Simulation summary

With SevenNet-l3i5 (machine-learned potential), we obtain for AgSc3As2Se2 (space group P-4m2) (remark: without LO-TO splitting) a highest zone-center phonon frequency of 235 cm⁻¹.
Calculations on Y2ZrO5 (space group #63) with optB86b-vdW yield a theoretical band gap of 2.0 eV.
Calculations on Ti4CN3 (space group #166) with r2SCAN meta-GGA yield a resistivity from phonons at 300 K (in the basal plane) of 17.59 μΩ cm, a resistivity from phonons at 300 K (along c) of 20.78 μΩ cm, an electron-phonon coupling constant λ of 0.610 and an electrons' mean free path at 300 K of 4.790 nm.
Calculations on Mg2PbSnS4 (space group #10) with r2SCAN meta-GGA yield a lowest optical phonon at the zone centre (negative if imaginary) of 29.51 cm⁻¹.
With DFT (PBEsol), we obtain for HgZn3S2Te2 (space group #156) (remark: without LO-TO splitting) a highest zone-center phonon frequency of 310 cm⁻¹.
Calculations on HfZrO4 (space group Cmmm) (+1.5% biaxial strain in the (100) plane, other dimensions held) with r2SCAN meta-GGA yield an energy relative to the unstrained cell of 9.980 meV/atom and a mean in-plane stress, positive in tension of 8.521 GPa.
Calculations on SrSnS2 (space group #123) with PET-OMAD-S (machine-learned potential) yield a lowest optical phonon at the zone centre (negative if imaginary) of -104.7 cm⁻¹.
Calculations on Mg2Cu6B (space group #225) with BEEF-vdW yield a formation energy of 0.0 eV per atom.